Simulation summary

Compound  Case  Functional  Remark  Weakest principal component of the chromium-53 hyperfine interaction [MHz]  ⁵³Cr A-tensor principal component of second-largest magnitude [MHz]  ⁵³Cr principal hyperfine coupling constant (largest in magnitude) [MHz]  Core-polarization correction to the Fermi-contact hyperfine coupling of chromium-53 [MHz]
low quartz (silicon dioxide)  point defect Cr<sub>Si</sub>, charge -1, spin 3/2, about C2 symmetry, nucleus: Cr with 4 O at 1.83 to 1.85 Å, part of the defect and with the most spin  HSE06 hybrid DFT  transition-metal guests' couplings missed their lab check; the orbital term is left out, and may be large  23.2  23.3  36.4  51.7